Calculated properties

DFT (PBEsol) predicts that CuLuSSe [P3m1] (remark: without LO-TO splitting) has a maximum zone-center phonon frequency (no LO-TO splitting) of 328 cm⁻¹.

HSE06 hybrid DFT predicts that Al2AgAsSe2 [I-4m2] has a theoretical band gap of 1.89 eV.

HSE06 hybrid DFT predicts that titanium monoboride [I41/amd] has a DOS within ~0.2 eV of EF of 0.321 states/eV per atom.

SCAN gives TiSn2Se6 [C2/m] (-1% biaxial strain in the (001) plane) a DOS within ~0.2 eV of EF of 0.141 states/eV per atom.